Computed values

At the rVV10 level, C₁₆H₈F₆O₆S₂ in P1̄, triclinic (external pressure of 1 GPa) (remark: doubtful) shows a me* of 2.53 m_0.

According to PET-OMAD-S (machine-learned potential), Ti₂VMo₂ in R3̄m, rhombohedral has an arithmetic mean of the Voigt and Reuss shear moduli of 35.82 GPa, a modulus of elasticity (Hill average) of 100.3 GPa, a c11 of 206.7 GPa, a c12 of 150.6 GPa, a c13 of 137.4 GPa and a c33 of 233.1 GPa.